Calculated properties

ωB97M-V//ωB97X-D3(BJ) run on the gas-phase ion-pair formation e⁻ + SiOCl → SiCl⁺ + O⁻ + e⁻ (remark: not checked against measurements) finished: thermochemical threshold E_th(0 K) = 11.20 eV
rev-vdW-DF2 run on bilayer of α-In2Se3 (fourfold side up) on α-In2Se3 (fourfold side down) midway between AbBcA BaCcB and AbBcA CbAaC stacking, under a vertical pressure of 1 GPa, sites lettered from the bottom, anions in capitals (remark: not checked against measurements; a layer's own planes slip at some shifts, so it may keep its form only by symmetry; sensitive to the choice of valence shells) finished: energy (enthalpy) relative to AbBcA BaCcB stacking = 36.22 meV per unit cell, perpendicular distance between facing atomic planes of neighbouring layers = 2.879 Å
transition-state theory on r²SCAN+rVV10 run on clean Si(001) 2×1, reaction Si3H8(g) → Si2H5* + SiH3* (dissociative adsorption; the two halves go to facing atoms of two dimer rows) at whichever two nearby dimer atoms give the lowest path (bare Si and bare Si), 2.36 nm² cell (remark: this method missed its lab check on barriers; a lower path may exist; a state with two lone dangling bonds may have a lower, spin-polarized form; its electronic state is in doubt) finished: base-10 logarithm of the rate constant (s⁻¹) at 800 °C, with the adsorbed state as the initial state = 8.0, base-10 logarithm of the rate constant (s⁻¹) at 1000 °C, with the adsorbed state as the initial state = 8.8
RPBE//rev-vdW-DF2 run on Ti(NH3)CpCl3 adsorbed on N/Ti-terminated TiN(100) (remark: the same calculation in rev-vdW-DF2 missed its lab check) finished: formation energy (reference states: Ti(s), CH4(g), HCl(g), NH3(g), H2(g)) = 1.12 eV
PBEsol ΔSCF on r²SCAN+rVV10 geometries run on bare amorphous InGaZnO4, C atom (in CH3; bonded to 3 H, and to In of the surface) of reacted (3-dimethylaminopropyl)dimethylindium (split into C6H15InN (on O) and CH3 (on In)), coverage 0.86 per nm² (remark: not checked against measurements; one small patch, and a learned potential made the glass; other products may be lower) finished: core-level C 1s binding-energy shift (relative to C bonded to 3 H and In in gaseous InMe2(dmp)) = 0.70 eV
r²SCAN run on Co at the Σ7 (0001) twist grain boundary in hcp Ru, substituting for Ru, 0.75 solute atoms per nm² finished: closest Co-Ru approach = 2.43 Å, normal expansion relative to the clean grain boundary = -0.01 Å
r²SCAN + Boltzmann transport with electron-phonon scattering run on CsCl-type AlIr (remark: this method missed its lab check on Hall coefficients for a constant mean free path) finished: ordinary Hall coefficient R_0 in the weak-field limit at 295 K (negative for electron-like carriers) = 2.70 ×10⁻¹⁰ m³/C, μ_Hall (T = 295 K, e-ph scattering only) = 86 cm² V⁻¹ s⁻¹
PBE0-D3(BJ)//ωB97X-D3(BJ) run on gas-phase dissociative electron attachment e⁻ + RhCp(NMe3) → RhCp⁻ + NMe3 (remark: not checked against measurements) finished: thermochemical threshold E_th(0 K) = 0.49 eV